Crystal; Symmetry; System; Functional; Remark; Result
L1₁-ordered CuPt; -; (01-12) slab, outermost layer CuPt, subsurface CuPt; r2SCAN; -; "perpendicular relaxation of the outermost copper atoms away from the slab's central plane -0.03 Å; perpendicular relaxation of the outermost platinum atoms away from the slab's central plane -0.02 Å"
rutile germanium(IV) oxide; -; germanium-vacancy-assisted migration of germanium-site hafnium, 4- charge state; r2SCAN; -; "energy barrier for migration along [1 1 0] 3.24 eV; highest transition-state energy among solute hops 3.02 eV; diffusion barrier in the (1 -1 0) plane (upper limit) 3.29 eV; activation barrier for 3D migration (upper bound) 3.54 eV"
2H-MoS2; P63/mmc; Nb on Mo's site; HSE06; -; magnetic moment (q = -1) 0 μ_B
Cu3Ta7O19; P63/m; Cu and Ta on each other's sites, charge: 0; r2SCAN; ends as another defect, in which an exchanged atom lies far from the site that it was given; ΔE for site exchange of a nearby atom pair 1.88 eV
orthorhombic Ti2CaSrO6; Pmc21; (100) slab, outermost layer SrO, subsurface O, from the bulk band edges; r2SCAN; -; electron affinity (EA) 0.95 eV
tetragonal cupric chromite; I41/amd; (101) slab, outermost layer Cr, subsurface Cu, from the bulk band edges; HSE06; -; electron affinity (EA) 1.10 eV
FeAl3; P42/mnm; (101) surface, ending in half a plane of Al over Al and Al, from the bulk band edges; r2SCAN; -; electron affinity (EA) 3.90 eV
monoclinic Bi2Sr4O9; P21/c; chromium on the bismuth site, crystallographic site 4e, x/a = 0.33, y/b = 0.51, z/c = 0.84; r2SCAN with HSE06 band edges; further charges may be stable; "0–0 transition energy for hole capture starting from charge state 0 1.49 eV; Franck–Condon relaxation energy on hole trapping by the 0 charge state 0.58 eV; ⟨ħω⟩ (h⁺ capture, initial q = 0) 69 meV; lower bound on the Huang–Rhys factor S for hole capture in charge state 0 8.5; ΔEb (classical, nonradiative hole capture, q = 0) 0.36 eV; Eem (radiative h⁺ capture, initial charge 0) 0.91 eV"
monoclinic Mo4Y2O15; P21/c; cobalt on the molybdenum site, crystallographic site 4e, x/a = 0.12, y/b = 0.1, z/c = 0.16; HSE06; -; "(-3/-2) triple acceptor level above the valence band 4.05 eV; (-3/-2) triple acceptor level below the conduction band 0.75 eV"
monoclinic silicon(IV) selenide; P21/c; vacancy on the selenium sublattice, crystallographic site 4e, x/a = 0.16, y/b = 0.03, z/c = 0.2; HSE06; further charges may be stable; "(0/+2) transition level above the valence band 0.23 eV; (0/+2) transition level below the conduction band 2.86 eV"
cubic ordered Cd0.875Zn0.125Te; F-43m; vacancy on the cadmium sublattice, Wyck. 4a, frac. coords. 0 0 0, most defect-favoring growth limit; r2SCAN+rVV10 with HSE06 band edges; further charges may be stable; "defect formation energy at the valence band maximum (q = +2) 1.69 eV; defect formation energy at the valence band maximum (q = 0) 1.85 eV; defect formation energy at the valence band maximum (q = -2) 2.62 eV"
HfZrO4; Pc; C on O's site next to Ga on Hf's site, an ordered alloy; HSE06; -; "magnetic moment (q = +3) 0 μ_B; magnetic moment (q = +1) 0 μ_B; magnetic moment (q = -3) 0 μ_B"